Calculated properties

Q: What does DFT-LDA give for YTi₆Sn₄ (R3̄m, #166) (remark: doubtful: it includes the strain energy of another functional's geometry)?
A: The formation energy per atom is -0.47 eV atom⁻¹.